{"formula": "hexagonal Mg3Au", "sg": "P6_3/mmc, hexagonal", "xc": "r²SCAN", "density [g/cm³]": 5.60, "energy above competing phases [meV/atom]": 19, "cohesive energy [eV/atom]": 2.55, "states at Fermi level [per eV per atom]": 0.27}
{"formula": "orthorhombic AlSiO2(PO4)", "sg": "I222, orthorhombic", "xc": "GGA-PBE", "density [g/cm³]": 1.72, "energy above competing phases [meV/atom]": 56, "cohesive energy [eV/atom]": 5.98}